DFT results

Formula & Symmetry & System & Theory & Remark & Result & expt. \\
\hline
rock-salt KCl & Fm-3m & (001) surface plane, film 18.7 angstroms in thickness & AM05 & doubtful & electron affinity 2.27 eV & KCl (Fm-3m): electron affinity 0.4 eV \\
trigonal CdBe$_{3}$S$_{3}$Se & P3m1 & - & PBE & - & calculated widest gap near the Fermi level 2.077 eV; calculated gap between filled and empty levels 2.077 eV & - \\